compound & symmetry & case & method & relative total energy (I4/m phase taken as zero) [meV per atom] \\
\hline
cubic lead titanate & - & relaxed from Pmmm & SevenNet-0 (machine-learned potential) & 45.08 \\
cubic double perovskite Sr2CdWO6 & Fm-3m & - & PET-OMat-S (machine-learned potential) & 56.41 \\
NiO2 & P63/mmc & - & PBE+D3(BJ) & -35.19 \\